InGaZnO4 in a low-density amorphous state at 4.75 g/cm³, O atom (bonded to 2 In, 1 Ga and 1 Zn at 1.88 to 2.45 Å), defect-free quenched configuration #6; r2SCAN meta-GGA (remark: such values missed their lab check; a learned potential made the glass); ¹⁷O QCC (C_Q): -4.33 MHz; asymmetry parameter of the nuclear quadrupole interaction: 0.85